Relaxed structures from a DFT study of NH2 adsorbed on Mo(321) precovered with 10.8 F per nm²

They can include metastable forms and reference structures, such as a clean host or a free molecule. Learned potentials proposed many of the starting structures, and made any amorphous part.

A slab (F12H2Mo66N), relaxed in rev-vdW-DF2 with the first 30 atoms held:
81
Lattice="9.9571 0 0 -1.9914 11.1768 0 0 0 25" pbc="T T F"
Mo 0 0 6
Mo 7.966 1.863 6
Mo 5.974 3.726 6
Mo 3.983 5.588 6
Mo 1.991 7.451 6
Mo 0 9.314 6
Mo 2.987 0.532 6.841
Mo 0.996 2.395 6.841
Mo 8.961 4.258 6.841
Mo 6.97 6.121 6.841
Mo 4.978 7.983 6.841
Mo 2.987 9.846 6.841
Mo 5.974 1.065 7.683
Mo 3.983 2.927 7.683
Mo 1.991 4.79 7.683
Mo 0 6.653 7.683
Mo 7.966 8.516 7.683
Mo 5.974 10.379 7.683
Mo 8.961 1.597 8.525
Mo 6.97 3.46 8.525
Mo 4.978 5.322 8.525
Mo 2.987 7.185 8.525
Mo 0.996 9.048 8.525
Mo -0.996 10.911 8.525
Mo 3.983 0.266 9.366
Mo 1.991 2.129 9.366
Mo 0 3.992 9.366
Mo 7.966 5.854 9.366
Mo 5.974 7.717 9.366
Mo 3.983 9.58 9.366
Mo 6.992 0.811 10.204
Mo 5.001 2.672 10.218
Mo 3.012 4.535 10.214
Mo 1.017 6.403 10.208
Mo -0.97 8.268 10.212
Mo 6.99 10.125 10.206
Mo 0.05 1.305 11.092
Mo 8.013 3.165 11.093
Mo 6.022 5.032 11.086
Mo 4.025 6.893 11.091
Mo 2.031 8.768 11.104
Mo 0.045 10.617 11.086
Mo 1.018 3.748 11.842
Mo -0.975 5.601 11.843
Mo 6.985 7.464 11.839
Mo 4.991 9.323 11.838
Mo 4.98 0.021 11.874
Mo 3.007 1.859 11.876
Mo 7.931 0.404 12.737
Mo 5.962 2.283 12.733
Mo 3.969 4.121 12.746
Mo 1.968 5.994 12.74
Mo -0.021 7.854 12.747
Mo 7.925 9.712 12.729
Mo 1.001 1.181 13.51
Mo 8.997 3.022 13.516
Mo 6.998 4.904 13.521
Mo 5.011 6.745 13.516
Mo 3.01 8.607 13.517
Mo 1.095 10.462 13.656
Mo 3.949 1.54 14.392
Mo 1.978 3.404 14.373
Mo -0.004 5.251 14.366
Mo 7.963 7.101 14.365
Mo 5.979 8.95 14.364
Mo 4.053 10.881 14.361
F -1.023 10.513 14.541
F 1.053 8.597 14.649
F 9.03 1.248 14.663
F 7.123 3.158 14.694
F 5.079 4.983 14.668
F 3.087 6.827 14.651
F 1.187 11.123 15.651
N 5.492 1.126 15.804
F 3.176 2.774 15.904
F 1.176 4.546 15.907
F -0.802 6.389 15.902
F 7.178 8.246 15.901
F 5.219 10.099 15.901
H 6.187 1.848 16.02
H 5.086 0.771 16.678

A slab (F12H2Mo66N), relaxed in rev-vdW-DF2 with the first 30 atoms held:
81
Lattice="9.9571 0 0 -1.9914 11.1768 0 0 0 25" pbc="T T F"
Mo 0 0 6
Mo 7.966 1.863 6
Mo 5.974 3.726 6
Mo 3.983 5.588 6
Mo 1.991 7.451 6
Mo 0 9.314 6
Mo 2.987 0.532 6.841
Mo 0.996 2.395 6.841
Mo 8.961 4.258 6.841
Mo 6.97 6.121 6.841
Mo 4.978 7.983 6.841
Mo 2.987 9.846 6.841
Mo 5.974 1.065 7.683
Mo 3.983 2.927 7.683
Mo 1.991 4.79 7.683
Mo 0 6.653 7.683
Mo 7.966 8.516 7.683
Mo 5.974 10.379 7.683
Mo 8.961 1.597 8.525
Mo 6.97 3.46 8.525
Mo 4.978 5.322 8.525
Mo 2.987 7.185 8.525
Mo 0.996 9.048 8.525
Mo -0.996 10.911 8.525
Mo 3.983 0.266 9.366
Mo 1.991 2.129 9.366
Mo 0 3.992 9.366
Mo 7.966 5.854 9.366
Mo 5.974 7.717 9.366
Mo 3.983 9.58 9.366
Mo 6.996 0.816 10.195
Mo 4.999 2.681 10.192
Mo 3.005 4.534 10.211
Mo 1.011 6.397 10.217
Mo -0.976 8.257 10.219
Mo 6.987 10.129 10.218
Mo 0.03 1.329 11.106
Mo 8.002 3.179 11.084
Mo 6.008 5.06 11.059
Mo 4.034 6.903 11.092
Mo 2.041 8.765 11.098
Mo 0.048 10.622 11.086
Mo 2.988 1.875 11.847
Mo 5.005 9.336 11.849
Mo 5.003 0.005 11.854
Mo 0.986 3.732 11.881
Mo -0.981 5.577 11.884
Mo 6.994 7.457 11.868
Mo 5.923 2.331 12.656
Mo 3.968 4.172 12.748
Mo 1.965 6.019 12.743
Mo -0.034 7.871 12.744
Mo 7.958 0.483 12.759
Mo 7.943 9.76 12.767
Mo 1.089 1.174 13.473
Mo 7.014 4.817 13.547
Mo 2.995 8.608 13.515
Mo 1.047 10.473 13.521
Mo 5.035 6.774 13.55
Mo 8.786 2.891 13.676
Mo 4.039 1.574 14.349
Mo 2.074 3.454 14.297
Mo 0.011 5.321 14.323
Mo 4.028 10.952 14.321
Mo 7.966 7.183 14.377
Mo 5.938 8.945 14.373
F 3.091 6.84 14.649
F -0.919 10.575 14.648
F 5.129 5.013 14.688
F 1.1 8.708 14.667
N 7.876 1.201 14.826
F 0.338 2.127 15.225
F 7.756 3.853 15.306
H 7.218 1.763 15.384
H 8.545 0.788 15.489
F 1.299 4.673 15.794
F 5.21 0.888 15.905
F 3.211 2.664 15.877
F -0.751 6.483 15.864
F 7.221 8.357 15.901
F 5.015 9.922 15.918

A slab (F12H2Mo66N), relaxed in rev-vdW-DF2 with the first 30 atoms held:
81
Lattice="9.9571 0 0 -1.9914 11.1768 0 0 0 25" pbc="T T F"
Mo 0 0 6
Mo 7.966 1.863 6
Mo 5.974 3.726 6
Mo 3.983 5.588 6
Mo 1.991 7.451 6
Mo 0 9.314 6
Mo 2.987 0.532 6.841
Mo 0.996 2.395 6.841
Mo 8.961 4.258 6.841
Mo 6.97 6.121 6.841
Mo 4.978 7.983 6.841
Mo 2.987 9.846 6.841
Mo 5.974 1.065 7.683
Mo 3.983 2.927 7.683
Mo 1.991 4.79 7.683
Mo 0 6.653 7.683
Mo 7.966 8.516 7.683
Mo 5.974 10.379 7.683
Mo 8.961 1.597 8.525
Mo 6.97 3.46 8.525
Mo 4.978 5.322 8.525
Mo 2.987 7.185 8.525
Mo 0.996 9.048 8.525
Mo -0.996 10.911 8.525
Mo 3.983 0.266 9.366
Mo 1.991 2.129 9.366
Mo 0 3.992 9.366
Mo 7.966 5.854 9.366
Mo 5.974 7.717 9.366
Mo 3.983 9.58 9.366
Mo 6.987 0.817 10.214
Mo 4.995 2.673 10.216
Mo 3.003 4.54 10.209
Mo 1.02 6.401 10.214
Mo -0.974 8.257 10.212
Mo 6.999 10.124 10.192
Mo 0.046 1.314 11.091
Mo 8.001 3.19 11.064
Mo 6.017 5.037 11.091
Mo 4.022 6.909 11.106
Mo 2.035 8.755 11.079
Mo 0.053 10.627 11.102
Mo 1.014 3.729 11.848
Mo 6.987 7.473 11.84
Mo 4.999 0 11.875
Mo 3.01 1.876 11.851
Mo -0.983 5.583 11.859
Mo 4.988 9.323 11.855
Mo 7.948 0.444 12.661
Mo 5.976 2.278 12.744
Mo 3.959 4.141 12.746
Mo 1.968 5.995 12.746
Mo -0.039 7.852 12.728
Mo 7.926 9.76 12.745
Mo 7.006 4.895 13.522
Mo 5.012 6.738 13.517
Mo 1.034 10.488 13.523
Mo 0.988 1.17 13.562
Mo 8.991 2.973 13.575
Mo 3.087 8.612 13.649
Mo 2.015 3.408 14.347
Mo 6.038 9.037 14.332
Mo 4 1.54 14.368
Mo -0.004 5.255 14.369
Mo 7.966 7.12 14.366
Mo 3.971 10.879 14.354
F 3.063 6.751 14.642
F 1.009 8.642 14.556
F -0.893 10.508 14.634
F 7.046 3.134 14.661
F 5.069 4.968 14.657
N 9.607 1.704 15.18
H 9.014 0.929 15.508
F 3.312 9.266 15.629
F 5.614 10.543 15.698
F 5.231 0.908 15.888
F 3.202 2.694 15.891
F 1.14 4.469 15.911
F -0.759 6.434 15.889
F 7.207 8.31 15.883
H -0.01 2.197 16.015

A slab (F12H2Mo66N), relaxed in rev-vdW-DF2 with the first 30 atoms held:
81
Lattice="9.9571 0 0 -1.9914 11.1768 0 0 0 25" pbc="T T F"
Mo 0 0 6
Mo 7.966 1.863 6
Mo 5.974 3.726 6
Mo 3.983 5.588 6
Mo 1.991 7.451 6
Mo 0 9.314 6
Mo 2.987 0.532 6.841
Mo 0.996 2.395 6.841
Mo 8.961 4.258 6.841
Mo 6.97 6.121 6.841
Mo 4.978 7.983 6.841
Mo 2.987 9.846 6.841
Mo 5.974 1.065 7.683
Mo 3.983 2.927 7.683
Mo 1.991 4.79 7.683
Mo 0 6.653 7.683
Mo 7.966 8.516 7.683
Mo 5.974 10.379 7.683
Mo 8.961 1.597 8.525
Mo 6.97 3.46 8.525
Mo 4.978 5.322 8.525
Mo 2.987 7.185 8.525
Mo 0.996 9.048 8.525
Mo -0.996 10.911 8.525
Mo 3.983 0.266 9.366
Mo 1.991 2.129 9.366
Mo 0 3.992 9.366
Mo 7.966 5.854 9.366
Mo 5.974 7.717 9.366
Mo 3.983 9.58 9.366
Mo 6.996 0.817 10.212
Mo 4.999 2.674 10.205
Mo 3.009 4.537 10.204
Mo 1.018 6.399 10.219
Mo -0.97 8.261 10.214
Mo 6.991 10.129 10.208
Mo 0.04 1.318 11.103
Mo 8.01 3.166 11.086
Mo 6.024 5.03 11.092
Mo 4.03 6.891 11.094
Mo 2.04 8.758 11.087
Mo 0.042 10.619 11.091
Mo 4.994 0.013 11.838
Mo 3 1.872 11.838
Mo 6.993 7.474 11.841
Mo 5 9.326 11.842
Mo 0.997 3.747 11.873
Mo -0.976 5.584 11.876
Mo 7.945 0.402 12.746
Mo 5.934 2.261 12.728
Mo 3.948 4.13 12.737
Mo 1.98 6.009 12.733
Mo -0.014 7.846 12.746
Mo 7.943 9.72 12.741
Mo 1.019 1.156 13.516
Mo 6.977 4.906 13.51
Mo 5.014 6.748 13.516
Mo 3.016 8.63 13.523
Mo 1.028 10.471 13.516
Mo 9.061 3.01 13.656
Mo 3.988 1.499 14.363
Mo 2.061 3.431 14.361
Mo -0.033 5.265 14.392
Mo 7.952 7.129 14.373
Mo 5.972 8.977 14.366
Mo 3.981 10.827 14.364
F 6.945 3.061 14.54
F 9.017 1.147 14.649
F 5.053 4.973 14.663
F 3.144 6.889 14.701
F 1.096 8.71 14.668
F -0.896 10.553 14.651
F 9.153 3.673 15.651
N 1.511 4.853 15.803
F 5.185 0.793 15.901
F 3.225 2.645 15.901
F -0.807 6.499 15.904
F 7.149 8.269 15.908
F 5.176 10.118 15.9
H 2.204 5.577 16.016
H 1.107 4.498 16.679

A slab (F12H2Mo66N), relaxed in rev-vdW-DF2 with the first 30 atoms held:
81
Lattice="9.9571 0 0 -1.9914 11.1768 0 0 0 25" pbc="T T F"
Mo 0 0 6
Mo 7.966 1.863 6
Mo 5.974 3.726 6
Mo 3.983 5.588 6
Mo 1.991 7.451 6
Mo 0 9.314 6
Mo 2.987 0.532 6.841
Mo 0.996 2.395 6.841
Mo 8.961 4.258 6.841
Mo 6.97 6.121 6.841
Mo 4.978 7.983 6.841
Mo 2.987 9.846 6.841
Mo 5.974 1.065 7.683
Mo 3.983 2.927 7.683
Mo 1.991 4.79 7.683
Mo 0 6.653 7.683
Mo 7.966 8.516 7.683
Mo 5.974 10.379 7.683
Mo 8.961 1.597 8.525
Mo 6.97 3.46 8.525
Mo 4.978 5.322 8.525
Mo 2.987 7.185 8.525
Mo 0.996 9.048 8.525
Mo -0.996 10.911 8.525
Mo 3.983 0.266 9.366
Mo 1.991 2.129 9.366
Mo 0 3.992 9.366
Mo 7.966 5.854 9.366
Mo 5.974 7.717 9.366
Mo 3.983 9.58 9.366
Mo 6.99 0.816 10.214
Mo 4.998 2.67 10.205
Mo 3.012 4.533 10.211
Mo 1.025 6.396 10.205
Mo -0.979 8.265 10.209
Mo 6.983 10.132 10.21
Mo 0.04 1.321 11.105
Mo 8.012 3.17 11.087
Mo 6.029 5.034 11.096
Mo 4.032 6.9 11.1
Mo 2.035 8.768 11.083
Mo 0.028 10.637 11.063
Mo 4.991 0.005 11.847
Mo 6.988 7.479 11.836
Mo 4.999 9.318 11.849
Mo 2.998 1.851 11.858
Mo 1.006 3.752 11.868
Mo -0.964 5.577 11.876
Mo 5.93 2.268 12.728
Mo 3.952 4.129 12.724
Mo 1.965 6.055 12.745
Mo -0.016 7.877 12.68
Mo 7.962 9.731 12.743
Mo 7.949 0.412 12.754
Mo 1.038 1.163 13.532
Mo 6.986 4.913 13.512
Mo 5.037 6.758 13.54
Mo 2.976 8.629 13.556
Mo 1.023 10.406 13.563
Mo 9.061 3.011 13.652
Mo 2.062 3.432 14.347
Mo 4.012 10.853 14.337
Mo 3.982 1.54 14.373
Mo -0.038 5.287 14.373
Mo 7.993 7.146 14.363
Mo 5.994 8.977 14.361
F 6.958 3.064 14.54
F 3.119 6.795 14.615
F 9.014 1.155 14.65
F 5.064 4.97 14.655
F -0.915 10.57 14.666
N 1.667 9.171 15.194
H 1.095 8.386 15.531
F 9.181 3.699 15.622
F 1.53 4.84 15.735
F 5.13 0.741 15.902
F 3.272 2.739 15.89
F -0.697 6.572 15.887
F 7.192 8.276 15.902
F 5.192 10.128 15.886
H 2.004 9.674 16.025
